Calculated properties

At the transition-state theory with Eckart tunneling on CCSD(T)//ωB97X-D3(BJ) level, the gas-phase oxidative addition W(CO)5 + HF → WHF(CO)5 (remark: the same calculation in ωB97M-V missed its lab check on rates; may be far slower at low pressure; its basis overbinds saddles with such heavy atoms, so the barrier is probably too low) shows a log10 of the rate constant in cm³ molecule⁻¹ s⁻¹ (100 °C, high-pressure limit) of -21.0, a log10 of the rate constant in cm³ molecule⁻¹ s⁻¹ (200 °C, high-pressure limit) of -19.3, a log10 of the rate constant in cm³ molecule⁻¹ s⁻¹ (300 °C, high-pressure limit) of -18.1 and a log10 of the rate constant in cm³ molecule⁻¹ s⁻¹ (400 °C, high-pressure limit) of -17.2.
According to transition-state theory with Eckart tunneling on PBE0-D3(BJ)//ωB97X-D3(BJ), the gas-phase protolysis WBr5 + (CH3)2NNH2 → W(CH3N(CH3)NH)Br4 + HBr (remark: the same calculation in ωB97M-V missed its lab check on rates; overstated, as the saddle lies below the reactants; strong spin-orbit coupling is left out) has a log10 of the rate constant in cm³ molecule⁻¹ s⁻¹ (100 °C, high-pressure limit) of -12.2, a log10 of the rate constant in cm³ molecule⁻¹ s⁻¹ (200 °C, high-pressure limit) of -13.0, a log10 of the rate constant in cm³ molecule⁻¹ s⁻¹ (300 °C, high-pressure limit) of -13.5 and a log10 of the rate constant in cm³ molecule⁻¹ s⁻¹ (400 °C, high-pressure limit) of -13.9.
At the transition-state theory with Eckart tunneling on PW6B95-D3(BJ)//ωB97X-D3(BJ) level, the gas-phase ligand exchange SiH3N(CH3)2 + Si(CH3)3(N(CH3)2) → SiH2(N(CH3)2)2 + SiH(CH3)3 (remark: not checked against measurements; part of the path wasn't followed, so the barrier may be higher) shows a log10 of the rate constant in cm³ molecule⁻¹ s⁻¹ (100 °C, high-pressure limit) of -31.4, a log10 of the rate constant in cm³ molecule⁻¹ s⁻¹ (200 °C, high-pressure limit) of -28.4, a log10 of the rate constant in cm³ molecule⁻¹ s⁻¹ (300 °C, high-pressure limit) of -26.5 and a log10 of the rate constant in cm³ molecule⁻¹ s⁻¹ (400 °C, high-pressure limit) of -25.0.
According to transition-state theory with Eckart tunneling on r2SCAN-D4//ωB97X-D3(BJ), the reaction of Ta(CH3O)2(CH3)Cl2 with CH3OH to form Ta(CH3O)3Cl2 and CH4 in the gas phase (remark: the same calculation in ωB97M-V missed its lab check on rates) has a log10 of the rate constant in cm³ molecule⁻¹ s⁻¹ (100 °C, high-pressure limit) of -14.4, a log10 of the rate constant in cm³ molecule⁻¹ s⁻¹ (200 °C, high-pressure limit) of -14.5, a log10 of the rate constant in cm³ molecule⁻¹ s⁻¹ (300 °C, high-pressure limit) of -14.6 and a log10 of the rate constant in cm³ molecule⁻¹ s⁻¹ (400 °C, high-pressure limit) of -14.5.
According to transition-state theory with Eckart tunneling on r2SCAN-D4//ωB97X-D3(BJ), the gas-phase reaction Hf(N(CH3)2)3Cp + Si(NH2)4 → Hf(N(CH3)2)3(NH2) + Si(NH2)3(cyclo[CHCHCHCHCH]) (second reactant: a molecular model of an amino group; surface modeled: silicon nitride) (remark: not checked against measurements; another of the model's groups binds in the highest saddle, which may lie too low) has a log10 of the rate constant in cm³ molecule⁻¹ s⁻¹ (100 °C, high-pressure limit) of -28.4, a log10 of the rate constant in cm³ molecule⁻¹ s⁻¹ (200 °C, high-pressure limit) of -26.1, a log10 of the rate constant in cm³ molecule⁻¹ s⁻¹ (300 °C, high-pressure limit) of -24.6 and a log10 of the rate constant in cm³ molecule⁻¹ s⁻¹ (400 °C, high-pressure limit) of -23.5.
According to transition-state theory with Eckart tunneling on r2SCAN-D4//ωB97X-D3(BJ), gas-phase MoOF4 + CH3CH(CH3)OH ⟶ MoO(CH3CH(CH3)O)F3 + HF (remark: the same calculation in ωB97M-V missed its lab check on rates) has a log10 of the rate constant in cm³ molecule⁻¹ s⁻¹ (100 °C, high-pressure limit) of -14.3, a log10 of the rate constant in cm³ molecule⁻¹ s⁻¹ (200 °C, high-pressure limit) of -14.4, a log10 of the rate constant in cm³ molecule⁻¹ s⁻¹ (300 °C, high-pressure limit) of -14.5 and a log10 of the rate constant in cm³ molecule⁻¹ s⁻¹ (400 °C, high-pressure limit) of -14.6.
At the transition-state theory with Eckart tunneling on ωB97M-V//ωB97X-D3(BJ) level, the gas-phase protolysis RhF6 + H2O2 → Rh(OOH)F5 + HF (remark: this method missed its lab check on rates; in ωB97M-V at 300 °C it's limited by collisions, so only an upper bound; part of the path wasn't followed, so the barrier may be higher; needs a change of spin, so may be far slower; overstated, as the saddle lies below the reactants) shows a log10 of the rate constant in cm³ molecule⁻¹ s⁻¹ (100 °C, quartet path, high-pressure limit) of -9.4, a log10 of the rate constant in cm³ molecule⁻¹ s⁻¹ (200 °C, quartet path, high-pressure limit) of -9.3, a log10 of the rate constant in cm³ molecule⁻¹ s⁻¹ (300 °C, quartet path, high-pressure limit) of -9.3 and a log10 of the rate constant in cm³ molecule⁻¹ s⁻¹ (400 °C, quartet path, high-pressure limit) of -9.3.
According to transition-state theory with Eckart tunneling on CCSD(T)//ωB97X-D3(BJ), MoO2Cl2 + GeH3 → MoO2Cl + GeH3Cl (abstraction, gas phase) (remark: not checked against measurements; part of the path wasn't followed, so the barrier may be higher; overstated, as the saddle lies below the reactants; its basis overbinds saddles with such heavy atoms, so the barrier is probably too low) has a log10 of the rate constant in cm³ molecule⁻¹ s⁻¹ (100 °C, high-pressure limit) of -13.0, a log10 of the rate constant in cm³ molecule⁻¹ s⁻¹ (200 °C, high-pressure limit) of -13.2, a log10 of the rate constant in cm³ molecule⁻¹ s⁻¹ (300 °C, high-pressure limit) of -13.3 and a log10 of the rate constant in cm³ molecule⁻¹ s⁻¹ (400 °C, high-pressure limit) of -13.3.
According to transition-state theory with Eckart tunneling on r2SCAN-D4//ωB97X-D3(BJ), the abstraction reaction H + Sc(N(CH3)2)3 → Sc(CH3NCH2)(N(CH3)2)2 + H2 (gas phase) (remark: not checked against measurements; in ωB97M-V at 300 °C it's limited by collisions, so only an upper bound; overstated, as the saddle lies below the reactants) has a log10 of the rate constant in cm³ molecule⁻¹ s⁻¹ (100 °C, high-pressure limit) of -8.7, a log10 of the rate constant in cm³ molecule⁻¹ s⁻¹ (200 °C, high-pressure limit) of -8.6, a log10 of the rate constant in cm³ molecule⁻¹ s⁻¹ (300 °C, high-pressure limit) of -8.6 and a log10 of the rate constant in cm³ molecule⁻¹ s⁻¹ (400 °C, high-pressure limit) of -8.5.
According to transition-state theory with Eckart tunneling on r2SCAN-D4//ωB97X-D3(BJ), the gas-phase oxidative addition Rh(CH2CHCH2)(CO) + N2H4 → Rh(CH2CHCH2)(NH2)2(CO) (remark: the same calculation in ωB97M-V missed its lab check on rates; spin-contaminated; may be far slower at low pressure) has a log10 of the rate constant in cm³ molecule⁻¹ s⁻¹ (100 °C, high-pressure limit) of -16.7, a log10 of the rate constant in cm³ molecule⁻¹ s⁻¹ (200 °C, high-pressure limit) of -16.3, a log10 of the rate constant in cm³ molecule⁻¹ s⁻¹ (300 °C, high-pressure limit) of -15.9 and a log10 of the rate constant in cm³ molecule⁻¹ s⁻¹ (400 °C, high-pressure limit) of -15.6.
At the transition-state theory with Eckart tunneling on ωB97M-V//ωB97X-D3(BJ) level, Ti(CH3)Cl3 + SiCl3 → Ti(CH3)Cl2 + SiCl4 (abstraction, gas phase) (remark: not checked against measurements) shows a log10 of the rate constant in cm³ molecule⁻¹ s⁻¹ (100 °C, high-pressure limit) of -16.5, a log10 of the rate constant in cm³ molecule⁻¹ s⁻¹ (200 °C, high-pressure limit) of -16.3, a log10 of the rate constant in cm³ molecule⁻¹ s⁻¹ (300 °C, high-pressure limit) of -16.2 and a log10 of the rate constant in cm³ molecule⁻¹ s⁻¹ (400 °C, high-pressure limit) of -16.1.
At the transition-state theory with Eckart tunneling on PW6B95-D3(BJ)//ωB97X-D3(BJ) level, the gas-phase insertion MoBr4 + SiF2 → Mo(SiBrF2)Br3 (remark: the same calculation in ωB97M-V missed its lab check on rates; in ωB97M-V at 300 °C it's limited by collisions, so only an upper bound; a lower saddle may exist; overstated, as the saddle lies below the reactants; may be far slower at low pressure) shows a log10 of the rate constant in cm³ molecule⁻¹ s⁻¹ (100 °C, high-pressure limit) of -9.5, a log10 of the rate constant in cm³ molecule⁻¹ s⁻¹ (200 °C, high-pressure limit) of -9.5, a log10 of the rate constant in cm³ molecule⁻¹ s⁻¹ (300 °C, high-pressure limit) of -9.5 and a log10 of the rate constant in cm³ molecule⁻¹ s⁻¹ (400 °C, high-pressure limit) of -9.5.
According to transition-state theory with Eckart tunneling on r2SCAN-D4//ωB97X-D3(BJ), the gas-phase ligand-exchange reaction GaH(CH3)2 + AlH3 → GaH2(CH3) + AlH2(CH3) (remark: not checked against measurements; in ωB97M-V at 300 °C it's limited by collisions, so only an upper bound; overstated, as the saddle lies below the reactants) has a log10 of the rate constant in cm³ molecule⁻¹ s⁻¹ (100 °C, high-pressure limit) of -9.3, a log10 of the rate constant in cm³ molecule⁻¹ s⁻¹ (200 °C, high-pressure limit) of -9.3, a log10 of the rate constant in cm³ molecule⁻¹ s⁻¹ (300 °C, high-pressure limit) of -9.3 and a log10 of the rate constant in cm³ molecule⁻¹ s⁻¹ (400 °C, high-pressure limit) of -9.3.
At the transition-state theory with Eckart tunneling on ωB97M-V//ωB97X-D3(BJ) level, the reaction of Si(CH3)4 with CH3SH to form Si(CH3)3(SCH3) and CH4 in the gas phase (remark: this method missed its lab check on rates) shows a log10 of the rate constant in cm³ molecule⁻¹ s⁻¹ (100 °C, high-pressure limit) of -45.7, a log10 of the rate constant in cm³ molecule⁻¹ s⁻¹ (200 °C, high-pressure limit) of -39.1, a log10 of the rate constant in cm³ molecule⁻¹ s⁻¹ (300 °C, high-pressure limit) of -34.7 and a log10 of the rate constant in cm³ molecule⁻¹ s⁻¹ (400 °C, high-pressure limit) of -31.5.
According to transition-state theory with Eckart tunneling on PW6B95-D3(BJ)//ωB97X-D3(BJ), the gas-phase insertion TaH3Cp2 + GeH2 → TaH2(GeH3)Cp2 (remark: the same calculation in ωB97M-V missed its lab check on rates; in ωB97M-V at 300 °C it's limited by collisions, so only an upper bound; overstated, as the saddle lies below the reactants; may be far slower at low pressure) has a log10 of the rate constant in cm³ molecule⁻¹ s⁻¹ (100 °C, high-pressure limit) of -9.5, a log10 of the rate constant in cm³ molecule⁻¹ s⁻¹ (200 °C, high-pressure limit) of -9.5, a log10 of the rate constant in cm³ molecule⁻¹ s⁻¹ (300 °C, high-pressure limit) of -9.5 and a log10 of the rate constant in cm³ molecule⁻¹ s⁻¹ (400 °C, high-pressure limit) of -9.4.
At the transition-state theory with Eckart tunneling on ωB97M-V//ωB97X-D3(BJ) level, the oxidative addition of HI to Ir(hfac)(CO)2 in the gas phase, giving IrH(hfac)I(CO)2 (hfac: hexafluoroacetylacetonate) (remark: this method missed its lab check on rates; may be far slower at low pressure) shows a log10 of the rate constant in cm³ molecule⁻¹ s⁻¹ (100 °C, high-pressure limit) of -18.7, a log10 of the rate constant in cm³ molecule⁻¹ s⁻¹ (200 °C, high-pressure limit) of -17.6, a log10 of the rate constant in cm³ molecule⁻¹ s⁻¹ (300 °C, high-pressure limit) of -16.9 and a log10 of the rate constant in cm³ molecule⁻¹ s⁻¹ (400 °C, high-pressure limit) of -16.4.
At the transition-state theory with Eckart tunneling on r2SCAN-D4//ωB97X-D3(BJ) (ωB97X-V for some structures) level, the gas-phase reaction MoO2(acac)2 + cyclo[NHSiH2NHSiH2] → MoO2(NHSiH2NHSiH2OC(CH3)(CHC(O)(CH3)))(acac) (second reactant: a molecular model of a silazane ring of two Si; surface modeled: silicon nitride; acac: acetylacetonate) (remark: not checked against measurements; another of the model's groups binds in the highest saddle, which may lie too low; a structure keeps a stray imaginary mode; part of the path wasn't followed, so the barrier may be higher) shows a log10 of the rate constant in cm³ molecule⁻¹ s⁻¹ (100 °C, high-pressure limit) of -20.0, a log10 of the rate constant in cm³ molecule⁻¹ s⁻¹ (200 °C, high-pressure limit) of -19.2, a log10 of the rate constant in cm³ molecule⁻¹ s⁻¹ (300 °C, high-pressure limit) of -18.7 and a log10 of the rate constant in cm³ molecule⁻¹ s⁻¹ (400 °C, high-pressure limit) of -18.4.
At the transition-state theory with Eckart tunneling on r2SCAN-D4//ωB97X-D3(BJ) level, the gas-phase protolysis Rh(EtCp)(chd) + HCl → Rh(chd)Cl + EtCpH (EtCpH: 1-ethylcyclopentadiene, chd: 1,3-cyclohexadiene) (remark: the same calculation in ωB97M-V missed its lab check on rates) shows a log10 of the rate constant in cm³ molecule⁻¹ s⁻¹ (100 °C, high-pressure limit) of -23.0, a log10 of the rate constant in cm³ molecule⁻¹ s⁻¹ (200 °C, high-pressure limit) of -21.0, a log10 of the rate constant in cm³ molecule⁻¹ s⁻¹ (300 °C, high-pressure limit) of -19.7 and a log10 of the rate constant in cm³ molecule⁻¹ s⁻¹ (400 °C, high-pressure limit) of -18.7.
At the transition-state theory with Eckart tunneling on r2SCAN-D4//ωB97X-D3(BJ) level, the gas-phase ligand exchange Mo(N(CH3)2)4 + Si2H6 → MoH(N(CH3)2)3 + CH3N(CH3)SiH2SiH3 (remark: not checked against measurements; needs a change of spin, so may be far slower) shows a log10 of the rate constant in cm³ molecule⁻¹ s⁻¹ (100 °C, singlet path, high-pressure limit) of -18.7, a log10 of the rate constant in cm³ molecule⁻¹ s⁻¹ (200 °C, singlet path, high-pressure limit) of -18.0, a log10 of the rate constant in cm³ molecule⁻¹ s⁻¹ (300 °C, singlet path, high-pressure limit) of -17.5 and a log10 of the rate constant in cm³ molecule⁻¹ s⁻¹ (400 °C, singlet path, high-pressure limit) of -17.1.
According to transition-state theory with Eckart tunneling on r2SCAN-D4//ωB97X-D3(BJ), the gas-phase protolysis MoHCp(CO)3 + HCOOH → MoH(HCOO)(CO)3 + CpH (remark: the same calculation in ωB97M-V missed its lab check on rates) has a log10 of the rate constant in cm³ molecule⁻¹ s⁻¹ (100 °C, high-pressure limit) of -34.2, a log10 of the rate constant in cm³ molecule⁻¹ s⁻¹ (200 °C, high-pressure limit) of -30.2, a log10 of the rate constant in cm³ molecule⁻¹ s⁻¹ (300 °C, high-pressure limit) of -27.5 and a log10 of the rate constant in cm³ molecule⁻¹ s⁻¹ (400 °C, high-pressure limit) of -25.5.
According to transition-state theory with Eckart tunneling on ωB97M-V//ωB97X-D3(BJ), the gas-phase ligand exchange AlH(CH3)2 + SiF4 → AlH(CH3)F + SiF3CH3 (remark: not checked against measurements) has a log10 of the rate constant in cm³ molecule⁻¹ s⁻¹ (100 °C, high-pressure limit) of -19.3, a log10 of the rate constant in cm³ molecule⁻¹ s⁻¹ (200 °C, high-pressure limit) of -18.3, a log10 of the rate constant in cm³ molecule⁻¹ s⁻¹ (300 °C, high-pressure limit) of -17.6 and a log10 of the rate constant in cm³ molecule⁻¹ s⁻¹ (400 °C, high-pressure limit) of -17.1.
According to transition-state theory with Eckart tunneling on r2SCAN-D4//ωB97X-D3(BJ), the reaction of Al(CH3)(OH)Cl with H2O to form Al(OH)2Cl and CH4 in the gas phase (remark: the same calculation in ωB97M-V missed its lab check on rates) has a log10 of the rate constant in cm³ molecule⁻¹ s⁻¹ (100 °C, high-pressure limit) of -10.7, a log10 of the rate constant in cm³ molecule⁻¹ s⁻¹ (200 °C, high-pressure limit) of -11.3, a log10 of the rate constant in cm³ molecule⁻¹ s⁻¹ (300 °C, high-pressure limit) of -11.6 and a log10 of the rate constant in cm³ molecule⁻¹ s⁻¹ (400 °C, high-pressure limit) of -11.8.
At the transition-state theory with Eckart tunneling on PBE0-D3(BJ)//ωB97X-D3(BJ) level, HfF4 + GeH3 → HfF3 + GeH3F (abstraction, gas phase) (remark: not checked against measurements; strong spin-orbit coupling is left out) shows a log10 of the rate constant in cm³ molecule⁻¹ s⁻¹ (100 °C, high-pressure limit) of -26.9, a log10 of the rate constant in cm³ molecule⁻¹ s⁻¹ (200 °C, high-pressure limit) of -23.2, a log10 of the rate constant in cm³ molecule⁻¹ s⁻¹ (300 °C, high-pressure limit) of -21.2 and a log10 of the rate constant in cm³ molecule⁻¹ s⁻¹ (400 °C, high-pressure limit) of -19.8.
According to transition-state theory with Eckart tunneling on CCSD(T)//ωB97X-D3(BJ), the vapor-phase conversion of InCl3 to In(CH3C(O)O)Cl2 by protonolysis with CH3C(O)OH (byproduct HCl) (remark: the same calculation in ωB97M-V missed its lab check on rates; overstated, as the saddle lies below the reactants; its basis overbinds saddles with such heavy atoms, so the barrier is probably too low) has a log10 of the rate constant in cm³ molecule⁻¹ s⁻¹ (100 °C, high-pressure limit) of -12.3, a log10 of the rate constant in cm³ molecule⁻¹ s⁻¹ (200 °C, high-pressure limit) of -12.7, a log10 of the rate constant in cm³ molecule⁻¹ s⁻¹ (300 °C, high-pressure limit) of -13.0 and a log10 of the rate constant in cm³ molecule⁻¹ s⁻¹ (400 °C, high-pressure limit) of -13.1.
According to transition-state theory with Eckart tunneling on PBE0-D3(BJ)//ωB97X-D3(BJ), the gas-phase ligand-exchange reaction Ti(CH3)Cl3 + SiH2I2 → Ti(CH3)Cl2I + SiH2ClI (remark: not checked against measurements) has a log10 of the rate constant in cm³ molecule⁻¹ s⁻¹ (100 °C, high-pressure limit) of -27.5, a log10 of the rate constant in cm³ molecule⁻¹ s⁻¹ (200 °C, high-pressure limit) of -24.9, a log10 of the rate constant in cm³ molecule⁻¹ s⁻¹ (300 °C, high-pressure limit) of -23.2 and a log10 of the rate constant in cm³ molecule⁻¹ s⁻¹ (400 °C, high-pressure limit) of -22.0.
At the transition-state theory with Eckart tunneling on PW6B95-D3(BJ)//ωB97X-D3(BJ) level, the gas-phase ligand-exchange reaction TaH2F3 + SiH4 → TaH3F2 + SiH3F (remark: not checked against measurements) shows a log10 of the rate constant in cm³ molecule⁻¹ s⁻¹ (100 °C, high-pressure limit) of -21.3, a log10 of the rate constant in cm³ molecule⁻¹ s⁻¹ (200 °C, high-pressure limit) of -19.6, a log10 of the rate constant in cm³ molecule⁻¹ s⁻¹ (300 °C, high-pressure limit) of -18.5 and a log10 of the rate constant in cm³ molecule⁻¹ s⁻¹ (400 °C, high-pressure limit) of -17.6.
At the transition-state theory with Eckart tunneling on ωB97M-V//ωB97X-D3(BJ) level, the reaction of TiCl4 with CH3CH2OH to form Ti(CH3CH2O)Cl3 and HCl in the gas phase (remark: this method missed its lab check on rates) shows a log10 of the rate constant in cm³ molecule⁻¹ s⁻¹ (100 °C, high-pressure limit) of -16.5, a log10 of the rate constant in cm³ molecule⁻¹ s⁻¹ (200 °C, high-pressure limit) of -16.0, a log10 of the rate constant in cm³ molecule⁻¹ s⁻¹ (300 °C, high-pressure limit) of -15.7 and a log10 of the rate constant in cm³ molecule⁻¹ s⁻¹ (400 °C, high-pressure limit) of -15.5.
At the transition-state theory with Eckart tunneling on ωB97M-V//ωB97X-D3(BJ) (ωB97X-V for some structures) level, the gas-phase silylation Ni(tmeda)Cl2 + SiH2Cl2 → Ni(SiHCl2)(tmeda)Cl + HCl (tmeda: tetramethylethylenediamine) (remark: not checked against measurements; needs a change of spin, so may be far slower) shows a log10 of the rate constant in cm³ molecule⁻¹ s⁻¹ (100 °C, triplet path, high-pressure limit) of -34.0, a log10 of the rate constant in cm³ molecule⁻¹ s⁻¹ (200 °C, triplet path, high-pressure limit) of -30.1, a log10 of the rate constant in cm³ molecule⁻¹ s⁻¹ (300 °C, triplet path, high-pressure limit) of -27.5 and a log10 of the rate constant in cm³ molecule⁻¹ s⁻¹ (400 °C, triplet path, high-pressure limit) of -25.7.
According to transition-state theory with Eckart tunneling on r2SCAN-D4//ωB97X-D3(BJ), the homogeneous gas reaction in which Mo(CH2CHCHCH2)2 oxidatively adds CH3CH2I to afford Mo(CH2CHCHCH2)2(C2H5)I (remark: the same calculation in ωB97M-V missed its lab check on rates; needs a change of spin, so may be far slower; may be far slower at low pressure; backside and radical paths weren't searched) has a log10 of the rate constant in cm³ molecule⁻¹ s⁻¹ (100 °C, singlet path, high-pressure limit) of -19.6, a log10 of the rate constant in cm³ molecule⁻¹ s⁻¹ (200 °C, singlet path, high-pressure limit) of -18.9, a log10 of the rate constant in cm³ molecule⁻¹ s⁻¹ (300 °C, singlet path, high-pressure limit) of -18.5 and a log10 of the rate constant in cm³ molecule⁻¹ s⁻¹ (400 °C, singlet path, high-pressure limit) of -18.1.
At the transition-state theory with Eckart tunneling on PW6B95-D3(BJ)//ωB97X-D3(BJ) level, the gas-phase ligand exchange Nb(C2H5)F4 + Zn(C2H5)2 → Nb(C2H5)2F3 + Zn(C2H5)F (remark: not checked against measurements; overstated, as the saddle lies below the reactants) shows a log10 of the rate constant in cm³ molecule⁻¹ s⁻¹ (100 °C, high-pressure limit) of -15.9, a log10 of the rate constant in cm³ molecule⁻¹ s⁻¹ (200 °C, high-pressure limit) of -15.0, a log10 of the rate constant in cm³ molecule⁻¹ s⁻¹ (300 °C, high-pressure limit) of -15.0 and a log10 of the rate constant in cm³ molecule⁻¹ s⁻¹ (400 °C, high-pressure limit) of -15.1.
According to transition-state theory with Eckart tunneling on r2SCAN-D4//ωB97X-D3(BJ), the gas-phase reaction Hf(CH3O)(MeCp)2(CH3) + Si(NH2)4 → Hf(CH3O)(MeCp)(CH3)(NH2) + Si(NH2)3(cyclo[C(CH3)CHCHCHCH]) (second reactant: a molecular model of an amino group; surface modeled: silicon nitride) (remark: not checked against measurements; another of the model's groups binds in the highest saddle, which may lie too low) has a log10 of the rate constant in cm³ molecule⁻¹ s⁻¹ (100 °C, high-pressure limit) of -33.8, a log10 of the rate constant in cm³ molecule⁻¹ s⁻¹ (200 °C, high-pressure limit) of -30.3, a log10 of the rate constant in cm³ molecule⁻¹ s⁻¹ (300 °C, high-pressure limit) of -28.0 and a log10 of the rate constant in cm³ molecule⁻¹ s⁻¹ (400 °C, high-pressure limit) of -26.4.
At the transition-state theory with Eckart tunneling on CCSD(T)//ωB97X-D3(BJ) level, the silyl-transfer reaction ZrF4 + SiH2Cl2 → Zr(SiHCl2)F3 + HF in the gas phase (remark: not checked against measurements; its basis overbinds saddles with such heavy atoms, so the barrier is probably too low) shows a log10 of the rate constant in cm³ molecule⁻¹ s⁻¹ (100 °C, high-pressure limit) of -42.7, a log10 of the rate constant in cm³ molecule⁻¹ s⁻¹ (200 °C, high-pressure limit) of -36.6, a log10 of the rate constant in cm³ molecule⁻¹ s⁻¹ (300 °C, high-pressure limit) of -32.6 and a log10 of the rate constant in cm³ molecule⁻¹ s⁻¹ (400 °C, high-pressure limit) of -29.8.